r2SCAN with HSE06 band edges run on ferroelectric orthorhombic HfO₂, Pdᵢ center (remark: further charges may be stable) finished: number of unpaired electrons per defect of charge -4 = 0.00